GW (G₀W₀@PBE) gives AlBN2 (Pm) (+5.4% shear strain between [010] and [100]) a calculated minimum vertical band gap of 4.580 eV.
PBE gives AlAs (+0.75% uniaxial strain along [111]) a calculated minimum vertical band gap of 1.708 eV. Experiment gives unstrained AlAs (F-43m) a smallest direct gap of 3.13 eV (Gamma-Gamma).
HSE06@PBE gives antifluorite Na₂O a calculated minimum vertical band gap of 3.542 eV.
GW (G₀W₀@PBE) predicts that TiPbO₃ (P4mm) has a calculated minimum vertical band gap of 3.890 eV.
SCAN gives T2-Al₂MgC₂ a calculated minimum vertical band gap of 3.387 eV.
PBE predicts that HfSiO4 (I41/amd) has a calculated minimum vertical band gap of 5.880 eV.
LDA predicts that KLaS2 (R-3m) (+1.5% biaxial strain in the (0001) plane) has a calculated minimum vertical band gap of 2.787 eV.
HSE06@PBE predicts that AlCaSiH (P3m1) (-2% biaxial strain in the (0001) plane) has a calculated minimum vertical band gap of 1.848 eV.
HSE06 predicts that rhombohedral Al₄C₃ (+2.25% uniaxial strain along [0001], other dimensions held) has a calculated minimum vertical band gap of 2.910 eV.
PBE gives ordered Al₀.₅In₀.₅N (R3̄m) a calculated minimum vertical band gap of 2.364 eV. As measured, Al0.5In0.5N (alloy, wurtzite, P63mc) has an optical gap of 2.56 eV (film, sputtered on sapphire, degenerate n-type 10^20-10^21 cm-3, Burstein-Moss shifted).
PBE gives ordered Ge₀.₅Si₀.₅C (P4̄m2) (-2% biaxial strain in the (100) plane) a calculated minimum vertical band gap of 1.692 eV.
PBE0@PBE gives 2H-SiC (+3% biaxial strain in the (0001) plane) a calculated minimum vertical band gap of 5.293 eV. Experimentally, unstrained SiC (cubic, F-43m) has a smallest direct gap of 6.0 eV (300 K).
GW (G₀W₀@PBE) gives AlSb (F-43m) (at 2 GPa) a calculated minimum vertical band gap of 2.641 eV. In experiments on AlSb (F-43m) at ambient pressure, the smallest direct gap is 2.21 eV (298 K).
GW (G₀W₀@PBE) predicts that BeTe (F4̄3m) (+0.75% biaxial strain in the (001) plane) has a calculated minimum vertical band gap of 4.572 eV. Experiment gives unstrained BeTe (F-43m) a smallest direct gap of 4.1 eV (298 K).
PW91 predicts that HgBaO₂ (R3̄m) has a calculated minimum vertical band gap of 2.815 eV.
B3PW91 gives GaBP₂ (P4̄m2) (-1.5% biaxial strain in the (001) plane) a calculated minimum vertical band gap of 1.941 eV.